According to Boltzmann transport with scattering in proportion to the density of states (r2SCAN's bands fitted to HSE06's, with spin-orbit coupling), ordered Ge<sub>0.125</sub>Si<sub>0.875</sub> (space group P-43m) (temperature: 600, bands: hse06, doping: 19) has a Seebeck coefficient α at 600 K for 10¹⁹ cm⁻³ electron doping with relaxation time τ ∝ 1/DOS of -218 uV/K and a Seebeck coefficient at 600 K and a hole concentration of 10¹⁹ cm⁻³ (scattering rate proportional to the DOS) of 322 uV/K.
According to Boltzmann transport with scattering in proportion to the density of states (r2SCAN's bands fitted to HSE06's, without spin-orbit coupling), Ca<sub>6</sub>Sn<sub>2</sub>NF (space group Fm-3m) (temperature: 600, bands: hse06, doping: 19) has a Seebeck coefficient α at 600 K for 10¹⁹ cm⁻³ electron doping with relaxation time τ ∝ 1/DOS of -187 uV/K and a Seebeck coefficient at 600 K and a hole concentration of 10¹⁹ cm⁻³ (scattering rate proportional to the DOS) of 256 uV/K.
At the Boltzmann transport with scattering in proportion to the density of states (r2SCAN's bands fitted to HSE06's, with spin-orbit coupling) level, alpha-arsenic telluride (temperature: 600, bands: hse06, doping: 19) shows a Seebeck coefficient α at 600 K for 10¹⁹ cm⁻³ electron doping with relaxation time τ ∝ 1/DOS of -182 uV/K and a Seebeck coefficient at 600 K and a hole concentration of 10¹⁹ cm⁻³ (scattering rate proportional to the DOS) of 268 uV/K.
At the Boltzmann transport with scattering in proportion to the density of states (r2SCAN's bands fitted to HSE06's, with spin-orbit coupling) level, tetradymite Bi<sub>2</sub>Te<sub>2</sub>S (temperature: 600, bands: hse06, doping: 19) shows a Seebeck coefficient α at 600 K for 10¹⁹ cm⁻³ electron doping with relaxation time τ ∝ 1/DOS of -100 uV/K and a Seebeck coefficient at 600 K and a hole concentration of 10¹⁹ cm⁻³ (scattering rate proportional to the DOS) of -49 uV/K.
At the scattering in proportion to the density of states in r2SCAN with spin-orbit coupling level, RbSn (space group I4<sub>1</sub>/acd) (temperature: 600, doping: 19) shows a Seebeck coefficient α at 600 K for 10¹⁹ cm⁻³ electron doping with relaxation time τ ∝ 1/DOS of -382 uV/K and a Seebeck coefficient at 600 K and a hole concentration of 10¹⁹ cm⁻³ (scattering rate proportional to the DOS) of 277 uV/K.
According to Boltzmann transport with scattering in proportion to the density of states (r2SCAN's bands fitted to HSE06's, with spin-orbit coupling), BaZnS2 (space group Pnma) (temperature: 600, bands: hse06, doping: 19) has a Seebeck coefficient α at 600 K for 10¹⁹ cm⁻³ electron doping with relaxation time τ ∝ 1/DOS of -242 uV/K and a Seebeck coefficient at 600 K and a hole concentration of 10¹⁹ cm⁻³ (scattering rate proportional to the DOS) of 353 uV/K.